First-principles data

| Crystal | Symmetry | Functional | Remark | Result |
|---|---|---|---|---|
| Hf2Zn | I4/mmm | rev-vdW-DF2 | - | minimum Hf-Hf distance 3.067 Å; shortest hafnium-zinc distance 2.896 Å; minimum Zn-Zn distance 3.220 Å |
| (212) TB in monoclinic HfO2 | - | r2SCAN | - | shortest Hf-Hf distance 3.21 Å; min. Hf–O distance, d_min 1.93 Å; shortest O-O distance 2.46 Å |
| the Σ67 (337)[1-10] symmetric tilt grain boundary in rock-salt HfN | - | r2SCAN | may depend on the cell's size | shortest Hf-Hf distance 3.07 Å; min. Hf–N distance, d_min 2.04 Å; shortest N-N distance 2.88 Å |
| Hf2P | Pnnm | rev-vdW-DF2 | - | minimum Hf-Hf distance 3.018 Å; shortest hafnium-phosphorus distance 2.591 Å |
| [1-210](20-21) STGB of hcp Hf | - | r2SCAN | - | shortest Hf-Hf distance 2.92 Å |